gas-phase dissociative ionization e⁻ + RuCp(SiH3)(CO) → RuCp(SiH3) + CO⁺ + 2 e⁻ by ωB97M-V//ωB97X-D3(BJ) (remark: not checked against measurements) → thermochemical threshold at 0 K 16.86 eV
e + InCl2(OSiH3) → SiH3O + InCl2+ + 2e (dissociative ionization, gas phase) by ωB97M-V//ωB97X-D3(BJ) (remark: not checked against measurements) → thermochemical threshold at 0 K 11.74 eV
process PHCl2(g) + e⁻ → PCl2(g) + H⁺(g) + 2e⁻ by ωB97M-V//ωB97X-D3(BJ) (remark: not checked against measurements) → thermochemical threshold at 0 K 16.51 eV
gas-phase dissociative ionization e⁻ + SiMe2Br2 → SiMeBr2 + CH3⁺ + 2 e⁻ by r²SCAN-D4//ωB97X-D3(BJ) (remark: not checked against measurements) → thermochemical threshold at 0 K 13.71 eV
gas-phase ion-pair formation e⁻ + GeMe(OMe)2 → Ge(OMe)2⁺ (rearranged) + CH3⁻ + e⁻ by ωB97M-V//ωB97X-D3(BJ) (remark: not checked against measurements) → thermochemical threshold at 0 K 9.74 eV
gas-phase dissociative ionization e⁻ + TiCpH3 → TiH3⁺ (rearranged) + Cp + 2 e⁻ by PBE0-D3(BJ)//ωB97X-D3(BJ) (remark: not checked against measurements) → thermochemical threshold at 0 K 10.91 eV
the gas-phase dissociative electron attachment e⁻ + NiCl2(NMe3) → NiCl2⁻ + NMe3 by ωB97M-V//ωB97X-D3(BJ) (remark: not checked against measurements) → thermochemical threshold at 0 K -1.57 eV
electron-impact fragmentation of TiCl(OH)3 gas into the positive ion TiCl(OH)2⁺ and the negative ion OH⁻ by B2GP-PLYP-D3(BJ)//ωB97X-D3(BJ) (remark: not checked against measurements) → thermochemical threshold at 0 K 10.60 eV